{"formula": "zinc-blende AlAs", "sg": "F-43m", "case": "Te on As's site next to a vacancy of As, in its lowest form at each charge", "xc": "DD-r2SCAN", "remark": "the pair may not be bound; not checked against measurements", "(2+/0) transition level above the valence band [eV]": 1.03, "dε(+2/0)/dP, referenced to the VBM [meV/GPa]": -49, "pressure derivative of the (+2/0) level depth below the conduction-band minimum [meV/GPa]": 30}
{"formula": "monoclinic ZrO2", "sg": "P21/c", "case": "Cl on O's site next to Ta on Zr's site, charge 0, spin 1, on the O site with 3 Zr at a mean 2.09 Å, about C1 symmetry, nucleus: Ta with 6 O at 2.10 to 2.22 Å and 1 Cl at 2.36 Å, part of the defect and with the most spin", "xc": "r2SCAN on HSE06 geometries", "remark": "transition-metal guests' couplings missed their lab check; the orbital term is left out, and may be large; the isotropic part lacks core polarization; in a test radical the isotropic part was over 25% off the all-electron value", "anisotropic hf constant b(¹⁸¹Ta) (defined by A∥ = a + 2b) [MHz]": 15.8}
{"formula": "Co diffusion along the Cu(111)/O-terminated α-quartz SiO2(0001) coincidence interface", "case": "surface cell ratio 4:1, misorientation 0°, ε1 = 2.8% and ε2 = 2.8% in SiO2", "xc": "GGA-PBEsol", "remark": "the same calculation in r2SCAN missed its lab check; an idealized interface", "activation enthalpy of diffusion in the [1-21] direction, including any defect formation enthalpy [eV]": 1.44}
{"formula": "an extra B atom in amorphous Ta40W35Si25", "case": "relaxed from the largest voids, mean over sites", "xc": "r²SCAN", "remark": "a learned potential made the glass", "Bader charge of B at rest [e]": -1.48, "Bader volume of B at rest [Å³]": 11.2, "magnetic moment on B at its relaxed site [Bohr magnetons]": 0, "d_min(B–X) at rest, X = any neighbouring atom [Å]": 2.13}
{"formula": "gas-phase reaction MoO2Br2 + Si(OOH)(OSiH3)3 → MoO(OOSi(OSiH3)3)(OH)Br2", "case": "second reactant: a molecular model of a hydroperoxide; surface modeled: silica", "xc": "r2SCAN-D4//ωB97X-D3(BJ)", "remark": "not checked against measurements; the new group bends back onto the metal, which a surface may not allow", "reaction enthalpy ΔHr (298 K) [kJ/mol]": -28.7}
{"formula": "the reaction Rh(CH2CHCHCH2)(Cp)* + O* → Rh(CH2CHCHCH)(Cp)* + OH* on Rh(111)", "xc": "harmonic transition-state theory on RPBE//rev-vdW-DF2", "remark": "an adsorbate's ring lies on the surface, and has nearly left its metal", "log10 of the forward rate coefficient in s⁻¹ per surface site at 200 °C, for unit coverages of the reactants": -4.7, "log10 of the forward rate coefficient in s⁻¹ per surface site at 300 °C, for unit coverages of the reactants": -1.7, "log10 of the forward rate coefficient in s⁻¹ per surface site at 400 °C, for unit coverages of the reactants": 0.5}
{"formula": "amorphous In-Ga-Zn oxide (In:Ga:Zn = 3:1:2)", "case": "In atom (bonded to 6 O; 2.81 Å from the defect) at interstitial H (charge -1; as a hydroxyl; nearest metals Ga at 2.3 Å, Zn at 2.5 Å, In at 2.6 Å, In at 2.8 Å and Zn at 2.8 Å)", "xc": "LAK on r2SCAN geometries", "remark": "such values missed their lab check, which had only other elements; a learned potential made the glass; it may ionize in a larger cell; metals trap two of the electrons, and in HSE06 such forms are almost never as stable as charge +1; the sign means little, as η is near 1", "¹¹⁵In nuclear quadrupole coupling constant (C_Q) [MHz]": -362}
{"formula": "Mo(110)/w-Al0.67Sc0.33N(0001)/Mo(110) capacitor in short circuit", "case": "8 cation planes thick, ordered alloy with zigzag chains of the rarer cation, bcc Mo strained to fit the film, abrupt single-domain model, with W in place of the metal of the electrode's first plane at its top interface, polarized away from the top interface", "xc": "r2SCAN+rVV10", "remark": "not checked against measurements", "polarization along the film normal for the mid-film geometry at zero electric field, with respect to the layered hexagonal structure [μC/cm2]": 108.9, "electric displacement field at the center of the film [μC/cm2]": 110.2, "out-of-plane strain at the film center relative to bulk with the same in-plane lattice parameters [%]": 0.3, "mean bulk cation–anion polar displacement along the out-of-plane direction [Å]": 0.50}
{"formula": "interstitial H near the HfO2/GaAs(001) interface, the GaAs being Ga-terminated", "case": "2.5 Å into the GaAs from interface 2, the lower cation-terminated (001) face of GaAs against HfO2, bonded to 1 As at charge +1, bonded to 1 Ga at charge -1", "xc": "HISS", "remark": "one site in one model; a metastable level in HSE06; the same calculation in HSE06 missed its lab check", "(+1/0) charge transition level above the VBM of GaAs [eV]": 1.40, "(0/-1) charge transition level above the VBM of GaAs [eV]": 0.49}
{"formula": "Sc at the coincidence boundary between Mo (001) and TiN (001)", "case": "1 solute per 0.79 nm², 8:9 surface unit cell match, twist angle 45°, TiN strain -0.7% and -0.7%", "xc": "r²SCAN", "remark": "this method missed its lab check; an idealized interface, with no sites tried inside the TiN", "Rice-Wang ΔW_sep per solute, solute retained on the cleaved TiN surface (< 0 embrittling) [eV]": 2.94, "segregation-induced change in W_sep per unit area (solute staying on the TiN fracture surface) [J/m²]": 0.59}
{"formula": "Mg3CdTe4", "sg": "P-43m", "case": "Y on Cd's site, an ordered alloy", "xc": "HSE06 + a hydrogenic model with r2SCAN's band mass", "remark": "spin-orbit coupling matters here, and is left out; the host's gap may be too narrow; this method missed its lab check", "(1+/0) donor level above the valence band [eV]": 2.71, "(1+/0) donor level below the conduction band [eV]": 0.04}
{"formula": "interstitial O in amorphous In-Ga oxide (In:Ga = 1:1)", "case": "at a site where it rests at charge 0 as a peroxide ion, with O bonded to Ga at 2.00 Å, In at 2.16 Å, and O bonded to In at 2.22 Å, In at 2.34 Å, In at 2.53 Å", "xc": "r²SCAN", "remark": "a learned potential made the glass; not checked against measurements, and a related check on crystals missed; a single hole may be bound too weakly; one site in one model; includes a lasting rearrangement of the glass", "correlation energy U including structural relaxation [eV]": -0.83}
{"formula": "GaAs", "sg": "F-43m", "case": "Au on Ga's site at the As core of the 90° Shockley partial, Burgers vector 1/6⟨112⟩, line along ⟨110⟩, glide plane (111), core structure: glide set, with the double-period reconstruction, one defect per 16.0 Å of line", "xc": "r²SCAN", "remark": "not checked against measurements; includes the potential of a charged line, which depends on the cell", "core-site defect level (-1/-2) above bulk Ev [eV]": 0.49}
{"formula": "Ru atom inserted into amorphous ZrSiO4", "case": "net charge +1, mean of the cells", "xc": "r2SCAN+rVV10 on r2SCAN geometries", "remark": "not checked against measurements; a learned potential made the glass; an electronic state is unsure", "effective migration barrier over 10 Å, measured from the lowest site [eV]": 1.67}
{"formula": "SiH2Cl2* → SiH2Cl* + Cl* on Co/Si-terminated CoSi(100) with 3.4 preadsorbed CH2CHCH2 per nm²", "case": "in-plane cell area 1.17 nm²", "xc": "rev-vdW-DF2", "remark": "this method missed its lab check on clean surfaces' barriers; the layer rearranges into a higher form than its reference, and a lower one may exist; the saddle has no imaginary mode on a rigid slab", "reverse Ea relative to isolated adsorbed products [eV]": 0.90}
{"formula": "α-cristobalite SiO2(101) with 4.9 single silanols per nm²", "case": "band of the bend of OH bonded to Si (mixed with the bend of OH bonded to Mo; Mo-O stretch of O bonded to Mo; the higher in wavenumber of 2 such; one mode per cell) at the reacting site after the step O-MoOCl3* + H2O → O-MoOCl2(OH)* + HCl (earlier: MoOCl4 binds at O-H and loses Cl as HCl), 1.6 nm² cell", "xc": "rev-vdW-DF2", "remark": "such values missed their lab check in r2SCAN+rVV10; the product may have lower forms", "harm. freq. [cm⁻¹]": 1009}